Computed values

* Ni₂IrGe (space group P4/mmm): r2SCAN meta-GGA mean net atomic charge of Ni from Bader analysis 0.12 e, mean net atomic charge of Ir from Bader analysis -0.73 e, mean net atomic charge of Ge from Bader analysis 0.49 e
* CuInGa₄Te₈ (space group P-42m): r2SCAN+rVV10 energy offset between the first and second valence bands 0.00 eV
* RbTlAgCl6 (space group C2): r2SCAN+rVV10 electron m* at 5° relative to [101] 9.7 m_e, me* along b 11 m_e, electron m* at 6° relative to [10−1] 49 m_e
* KCuHfF₇ (space group Cmcm): r2SCAN shifted to the HSE06 gap RI (long-wavelength limit) 1.49, electronic dielectric constant 2.23, n at 589 nm 1.50, birefringence in the long-wavelength limit 0.036, double refraction for 589 nm light 0.041, Abbe no. 80
* AgMnIrCl6 (space group P-31c): r2SCAN+U absolute value of the spin moment μS at the Mn site (SOC included) 4.49 μ_B
* Sr₅Pt₂Ag₂ (space group Cmce): r2SCAN meta-GGA Pt 5d PDOS per atom integrated over occupied states 9.5, DOS-weighted average of E − EF over occupied Pt 5d states -2.76 eV, Ag 4d PDOS per atom integrated over occupied states 9.9, DOS-weighted average of E − EF over occupied Ag 4d states -5.04 eV
* CaAg2ZrF8 (space group I-4): r2SCAN meta-GGA abs(CQ) for Zr 16.3 MHz, frequency of the uppermost Zr NQR line 4.88 MHz
* CmBr₂F (space group R3m): r2SCAN+rVV10 dE_g/dP -95.8 meV/GPa, calculated volumetric deformation potential of the energy gap 2.21 eV, calculated V(∂Eg^dir/∂V) 1.66 eV, logarithmic volume derivative of the magnetic moment 0.01, bulk modulus B 23.1 GPa
* CaGd2S2F4 (space group I4/mmm): r2SCAN meta-GGA mean atoms-in-molecules (AIM) basin volume for Ca 11.1 Å³, mean atoms-in-molecules (AIM) basin volume for Gd 14.9 Å³, mean atoms-in-molecules (AIM) basin volume for S 24.2 Å³, mean atoms-in-molecules (AIM) basin volume for F 12.9 Å³
* NaPbBiS3 (space group P21/m): r2SCAN+rVV10 minimum Bi–S interatomic distance 2.76 Å, minimum Pb–S interatomic distance 2.85 Å, minimum Na–S interatomic distance 2.89 Å
* Sr₂YbSbBr₃ (space group P4/mmm): r2SCAN+rVV10 mean net atomic charge of Sr from Bader analysis 1.49 e, mean net atomic charge of Yb from Bader analysis 1.47 e, mean net atomic charge of Sb from Bader analysis -1.94 e, mean net atomic charge of Br from Bader analysis -0.84 e
* BaNiSi (space group P4/nmm): r2SCAN+rVV10 mean net atomic charge of Ba from Bader analysis 0.93 e, mean net atomic charge of Ni from Bader analysis -0.58 e, mean net atomic charge of Si from Bader analysis -0.35 e